DFT results

Compound; Symmetry; Method; Remark; net spin moment [μB/atom]
FeRu2Rh; I-4m2; DFT (r2SCAN); not the ground state; 0.65